Calculated properties

MgRbSb (P4/nmm), (100)-oriented surface, 7.3 Å thick layer by DFT (LDA) → electron affinity χ 3.16 eV